| Compound | Space group | Case | Functional | Remark | CBM effective mass [m₀] | experiment |
|---|---|---|---|---|---|---|
| zinc-blende ZnTe | - | -3.6% biaxial strain in the (001) plane | optB86b-vdW | - | 0.08 | unstrained ZnTe (F-43m): electron mass = 0.12 m_e (weighted average over directions) |
| zinc-blende ZnSe | - | at 1 GPa | GLLB-SC | - | 0.12 | ZnSe (F-43m) at ambient pressure: electron mass = 0.16 m_e (298 K, density-of-states) |
| BeZnS2 | #115 | -2.4% uniaxial strain along [100] | r²SCAN | - | 0.40 | - |
| ordered Sc0.5Ga0.5N | #156 | -2% biaxial strain in the (0001) plane | GGA-PBEsol | - | 0.23 | - |
| rock-salt CaO | #225 | at 8 GPa | GGA-PBEsol | - | 0.53 | CaO (phase not stated) at ambient pressure: electron mass = 0.68 m_e (700 to 800 K, polaron, Hall mobility) |
| zinc-blende ZnO | - | - | RPBE | - | 0.12 | ZnO (P63mc): electron mass = 0.286 m_e (cyclotron mass at 117 meV photon energy, cyclotron resonance) |
| Na3As-type Li3P | - | +1.5% biaxial strain in the (11-20) plane | GGA-PBEsol | - | 0.29 | - |
| w-BN | P63mc | - | GGA-PBE | - | 0.41 | - |
| MgCdHgS3 | #156 | - | GGA-PBEsol | - | 0.10 | - |
| 3C-SiC | F-43m | +2.4% uniaxial strain along [110], other dimensions held | GGA-PBE | doubtful: the result may have an error that comes from the set-up or the analysis | 0.30 | unstrained SiC (zincblende, F-43m): electron mass = 0.31 m_e |
| griceite (LiF) | - | +1% uniaxial strain along [001] | r²SCAN | - | 0.88 | - |
| Al3AsSb2 | #156 | +1.5% uniaxial strain along [0001] | WC | - | 0.09 | - |
| zinc-blende SiGe | F-43m | at 0.5 GPa | mBJ | - | 0.29 | - |
| In2AlN3 | #164 | +2.4% uniaxial strain along [0001] | GLLB-SC | - | 0.15 | - |
| Si2As2O | #36 | - | revPBE | - | 0.38 | - |
| SnS2 | I-42d | - | GGA-PBEsol | - | 0.29 | - |